{"formula": "isolated Ni adatom at the B-type step (triangular microfacet) on Zn(0001)", "xc": "PBEsol", "remark": "the same calculation in r2SCAN+rVV10 missed its lab check on metal adatoms; the adatom is metastable, as it's lower once it enters or rearranges the surface", "E_ads(step foot) relative to the gas-phase atom (negative = exothermic) [eV]": -4.775}